DFT results

crystal & system & theory & remark & result \\
\hline
(2×2) phase of fcc-site O on Ir(111) at 1/4 ML coverage & F atom (bonded to Ir of the surface; F-surface Ir 2.00 Å; one of 2 alike) of reacted NF3 (split into NO (with O from the slab, with no bond to the surface) and 3 × F (on Ir)), surface coverage 0.98 nm⁻² & RPBE ΔSCF on r²SCAN+rVV10 geometries & its lab check passed, but had no case like this; other products may be lower & core-level F 1s binding energy (from the Fermi level, calibrated to one measured line) 682.38 eV \\
amorphous Si$_3$N$_4$ (NH$_2$: 4.3 nm⁻², NH: 4.3 nm⁻²) & F atom (in C2F3O2; bonded to C; one of 3 alike) of reacted CF3COOH (split into C2F3O2 (on Si) and H (on N)), surface coverage 0.86 nm⁻² & HSE06 ΔSCF on r²SCAN+rVV10 geometries & its lab check passed, but had no case like this; one small patch, and a learned potential made the glass; the surface is metastable, as it has a lower form; other products may be lower & core-level F 1s binding energy (from the vacuum level of the adsorbate-free surface, calibrated to one measured line) 692.94 eV \\
uncovered (0001) face of ruthenium & F atom (in F3S; bonded to S; F-S 1.69 Å) of reacted SF4 (split into F3S (on Ru) and F (on Ru)), surface coverage 0.99 nm⁻² & RPBE ΔSCF on r²SCAN+rVV10 geometries & its lab check passed, but had no case like this; other products may be lower & core-level F 1s binding energy (from the Fermi level, calibrated to one measured line) 683.67 eV \\
bare RuAl(110) & F atom (in F5Mo; bonded to Mo, and to Al of the surface; F-Mo 2.20 Å, F-surface Al 1.83 Å; one of 2 alike) of reacted MoF6 (split into F5Mo (on Al and Ru) and F (on Al and Ru)), coverage 1.00 per nm² & r²SCAN ΔSCF on r²SCAN+rVV10 geometries & its lab check passed, but had no case like this; other products may be lower & core-level F 1s binding energy (from the Fermi level, calibrated to one measured line) 684.48 eV \\
model 2 of a 4H-SiC slab with SiO$_2$-covered polar surfaces & added F atom (bonded to 1 Si at 1.59 Å; 0.7 Å into the amorphous SiO2 from the interface at the Si face (0001) of 4H-SiC) at a Si dangling bond (backed by three C) with added F (charge 0; 0.1 Å into the 4H-SiC from the interface at the Si face (0001) of 4H-SiC) in a stack & r²SCAN ΔSCF on HSE06 geometries & atoms' shifts narrowly missed their lab check; one small model of the interface & core-level F 1s binding energy (from the valence band maximum of 4H-SiC, calibrated to one measured line) 684.60 eV \\
gaseous sulfur tetrafluoride (SF4) & F atom (bonded to S; F-S 1.66 Å; one of 2 alike), isolated-molecule calculation & PBEsol ΔSCF on r²SCAN+rVV10 geometries & - & core-level F 1s binding energy (from the vacuum level, calibrated to one measured line) 692.81 eV; core-level F 1s binding-energy shift (relative to F bonded to H in gaseous HF) -1.50 eV \\
amorphous Al$_2$O$_3$ with 7.2 OH groups/nm² & F atom (bonded to Mo; accepting an H bond from O; F-Mo 1.95 Å) of intact adsorbed MoF6, surface coverage 0.90 nm⁻² & r²SCAN ΔSCF on r²SCAN+rVV10 geometries & its lab check passed, but had no case like this; one small patch, and a learned potential made the glass; the surface is metastable, as it has a lower form; includes a rearrangement of the slab; at best metastable, as a reacted form is lower; a bond of the surface opens & core-level F 1s binding energy (from the vacuum level of the adsorbate-free surface, calibrated to one measured line) 689.55 eV \\
fluorinated monoclinic HfO2(-111), with 18.3 F per nm² & surface F atom (bonded to Hf; 0.5 Å below the adsorbate-free surface's top heavy atom) beside reacted AlMe3 (split into CH3Al (on F) and C2H6 (with no bond to the surface)), coverage 0.76 per nm² & PBEsol ΔSCF on r²SCAN+rVV10 geometries & its lab check passed, but had no case like this; the surface is metastable, as it has a lower form; other products may be lower & core-level F 1s binding energy (from the vacuum level of the adsorbate-free surface, calibrated to one measured line) 691.13 eV \\
α-cristobalite SiO$_2$(101) surface with 4.9 Si-CH$_3$ groups per nm² & F atom (bonded to Si of the surface) of reacted F2 (split into CH3F (with CH3 from the slab, with no bond to the surface) and F (on Si)), surface coverage 0.61 nm⁻² & PBEsol ΔSCF on r²SCAN+rVV10 geometries & its lab check passed, but had no case like this; other products may be lower & core-level F 1s binding energy (from the vacuum level of the adsorbate-free surface, calibrated to one measured line) 691.58 eV \\
hydroxylated MgO(111), with 13.1 bridging OH per nm² & F atom (bonded to 3 Mg of the surface; accepting an H bond from O) of reacted HF (split into F (on Mg) and H2O (with OH from the slab, with no bond to the surface)), coverage 1.09 per nm² & HSE06 ΔSCF on r²SCAN+rVV10 geometries & its lab check passed, but had no case like this; other products may be lower & core-level F 1s binding energy (from the vacuum level of the adsorbate-free surface, calibrated to one measured line) 688.01 eV \\
SiO$_2$/Si(001) (model 3) & added F atom (bonded to 1 Si at 1.61 Å; 0.1 Å into the Si from the interface) at a Si dangling bond (backed by three Si, a centre of the Pb family) with added F (charge 0; 0.5 Å into the Si from the interface) in a stack & PBEsol ΔSCF on HSE06 geometries & atoms' shifts narrowly missed their lab check; one small model of the interface & core-level F 1s binding energy (from the valence band maximum of Si, calibrated to one measured line) 685.32 eV \\
(0001) face of SiC (4H polytype) in which every outermost silicon atom carries one hydrogen atom & F atom (in CHF2; bonded to C; one of 2 alike) of reacted CF2 (turned into CHF2 (with H from the slab, on Si)), surface coverage 1.02 nm⁻² & r²SCAN ΔSCF on r²SCAN+rVV10 geometries & other products may be lower & core-level F 1s binding energy (from the vacuum level of the adsorbate-free surface, calibrated to one measured line) 691.58 eV \\
Si$_{0.5}$Ge$_{0.5}$(100)(2×1) surface with one hydrogen atom bonded to each end of every dimer & F atom (in C2H2F3O2; bonded to C; one of 3 alike) of reacted CF3COOH (turned into C2H2F3O2 (with H from the slab, on Si)), surface coverage 0.82 nm⁻² & r²SCAN ΔSCF on r²SCAN+rVV10 geometries & one random arrangement of the alloy; other products may be lower & core-level F 1s binding energy (from the vacuum level of the adsorbate-free surface, calibrated to one measured line) 692.96 eV \\
bare Rh(111) & F atom (bonded to S, and to Rh of the surface; one of 2 alike) of intact adsorbed SF4, coverage 1.01 per nm² & r²SCAN ΔSCF on r²SCAN+rVV10 geometries & its lab check passed, but had no case like this & core-level F 1s binding energy (from the Fermi level, calibrated to one measured line) 683.95 eV \\
CH$_3$–Si(111) with 100% coverage of the atop sites & F atom (in BF2; bonded to B; one of 2 alike) of reacted BF3 (split into CH3BF2 (with CH3 from the slab, with no bond to the surface) and F (on Si)), surface coverage 0.87 nm⁻² & r²SCAN ΔSCF on r²SCAN+rVV10 geometries & its lab check passed, but had no case like this; other products may be lower & core-level F 1s binding energy (from the vacuum level of the adsorbate-free surface, calibrated to one measured line) 691.81 eV \\
amorphous InGaZnO4 with 6.9 OH per nm² & F atom (in C5HF6O2; bonded to C; one of 6 alike) of reacted hexafluoroacetylacetone (enol) (split into C5HF6O2 (on Ga) and H (on O)), coverage 0.86 per nm² & HSE06 ΔSCF on r²SCAN+rVV10 geometries & its lab check passed, but had no case like this; one small patch, and a learned potential made the glass; the surface is metastable, as it has a lower form; other products may be lower & core-level F 1s binding energy (from the vacuum level of the adsorbate-free surface, calibrated to one measured line) 693.57 eV \\